Computed values

According to LDA, ordered Sc0.5Al0.5N (R3m) (pressurized to 4 GPa) (remark: doubtful) has a m_e* of 1.58 m_0.